Calculated properties

GGA-PBE predicts that Gd2CrS4 [I-42d] has a ΔH_f of -1.58 eV atom⁻¹.

r2SCANh predicts that tetragonal Ca2SrGe2O7 [I4/mmm] has a ΔH_f of -2.61 eV atom⁻¹.

r2SCAN+rVV10 predicts that monoclinic FeO2H [P2/c] has a ΔH_f of -1.42 eV atom⁻¹. Experimentally, FeO2H (α, goethite, Pnma) has a formation enthalpy of -133.6 kcal/mol.

r2SCAN+rVV10 predicts that rhombohedral ordered CoSe0.75S1.25 [R3] has a ΔH_f of -0.43 eV atom⁻¹.

r²SCAN gives trigonal BaPbO6H6 [P3] a ΔH_f of -1.34 eV atom⁻¹.

r²SCAN predicts that tetragonal HgLi4S3 [P4/mmm] has a ΔH_f of -1.16 eV atom⁻¹.

r2SCAN+rVV10 predicts that triclinic BiBaF6 [P1] has a ΔH_f of -3.06 eV atom⁻¹.

r²SCAN predicts that triclinic MoNbO5 [P-1] has a ΔH_f of -2.45 eV atom⁻¹.

r2SCAN+rVV10 gives Ag2Y2MgTe5 [R3m] a ΔH_f of -1.04 eV atom⁻¹.

r²SCAN gives tetragonal CuLiRb2S2 [P-4m2] a ΔH_f of -1.05 eV atom⁻¹.

HSE gives Sr-åkermanite (MgSr2Si2O7) a ΔH_f of -3.10 eV atom⁻¹. Experiment gives it a formation enthalpy of -921.74 kcal/mol (298 K).

r2SCAN+rVV10 predicts that LiAuI2 [C2/m] has a ΔH_f of -0.61 eV atom⁻¹.